Computed values

With HSE06 with spin–orbit coupling, we obtain for Al0.375Ga0.625As0.4375Sb0.5625/In0.5Ga0.5As0.9375Sb0.0625 on InP(001) a ΔE_c (In0.5Ga0.5As0.9375Sb0.0625 relative to Al0.375Ga0.625As0.4375Sb0.5625) of -0.853 eV, a ΔE_v (Al0.375Ga0.625As0.4375Sb0.5625 relative to In0.5Ga0.5As0.9375Sb0.0625) of 0.203 eV, a calculated band gap of Al0.375Ga0.625As0.4375Sb0.5625 of 1.21 eV and a calculated band gap of In0.5Ga0.5As0.9375Sb0.0625 of 0.562 eV.
With HSE06 with spin–orbit coupling, we obtain for the Al0.3125Ga0.6875As0.125Sb0.875/InAs heterojunction, strained to InAs (001) a ΔE_c (InAs relative to Al0.3125Ga0.6875As0.125Sb0.875) of -1.04 eV, a ΔE_v (Al0.3125Ga0.6875As0.125Sb0.875 relative to InAs) of 0.421 eV, a calculated band gap of Al0.3125Ga0.6875As0.125Sb0.875 of 0.918 eV and a calculated band gap of InAs of 0.300 eV.